Computed values

Co₂NiSn₃ (C2/m, monoclinic), with the lattice vectors of Co₂NiAl₃ / DFT-r2SCAN (remark: without LO-TO splitting) / highest zone-center phonon frequency 371 cm-1
La4Se3SAt4 (Cm) / DFT (LDA) / formation energy -1.84 eV/atom
CaMg₃Zn (I4mm, tetragonal) / DFT-HSE06 / computed band gap 0.00 eV
In₃BN₂P₂ (P4̄m2, tetragonal) / DFT-PBEsol (remark: without LO-TO splitting) / highest zone-center phonon frequency 635 cm-1
NaAlSe2 (I4/mcm) / DFT-r2SCAN / formation energy -1.21 eV/atom
ZrFe₂Ga (Fm3̄m, cubic) / DFT (LDA) / net magnetic moment 0.23 μB/atom
YNi₂B₂ (C2/c, monoclinic) / r2SCAN+rVV10 / volume 11.9 Å³/atom
D022-Mn3Ga (I4/mmm), -1% uniaxial strain along [001] / PET-OMat-S (machine-learned potential) / lowest optical phonon at the zone centre (negative if imaginary) 178.4 cm⁻¹
vacancy-ordered double perovskite rubidium hexachlorostannate, +1% uniaxial strain parallel to [001] / DFT-r2SCAN / energy relative to the unstrained cell 0.136 meV/atom / uniaxial stress, positive in tension 0.150 GPa
ScAgCuIn (F4̄3m, cubic) / DFT (LDA) / density of states within about 0.2 eV of the Fermi level 0.370 states/eV per atom / mean Fermi velocity 6.209 10⁵ m/s
HfZrAg₂Cu₂Al₂ (P4̄m2, tetragonal), with the lattice vectors of HfZrPd₂Cu₂Al₂ / DFT-r2SCAN / mean distance to the nearest neighbour 2.721 Å / mean distance from the Ag site to its 8 nearest neighbours 2.730 Å
CaSc₂SnO₆ (R3, rhombohedral), with the lattice vectors of CaY₂SnO₆ / DFT-r2SCAN / lowest optical phonon at the zone centre (negative if imaginary) 133.3 cm⁻¹ / mean electronic relative permittivity 4.115 / long-wavelength refractive index (mean over directions) 2.029 / birefringence (extraordinary less ordinary index) -0.085